DFT results

r²SCAN+rVV10 run on CrBr2 [No. 136], (001) surface, 7.5 Å film finished: surface formation energy = 0.62 J/m²
DFT-r2SCAN run on stannite Cu2HgSnS4 finished: lattice parameter a = 5.589 Å, c = 10.93 Å; vs experimental value: a = 5.554, c = 10.911 Å (velikite, stannite type)
DFT-HSE06 run on Sn3O4 [Pbam], (100) surface, 7.3 Å film finished: calculated VBM–CBM gap = 1.73 eV; vs experimental value: bulk Sn3O4 (phase not stated): band gap = 2.9 eV (approximate value)
MACE-MPA-0 (machine-learned potential) run on FePt2 [No. 139], (101) surface, 13.2 Å film finished: surface formation energy = 2.04 J/m²